Simulation summary

Crystal  Space group  Functional  Remark  Excess enthalpy over a mechanical mixture of R3̄m TiAl₄ and R3̄m TaAl₄ [meV per atom]
intermetallic TaTiAl₈  No. 10  WC  doubtful: it includes the strain energy of another functional's geometry  -3.307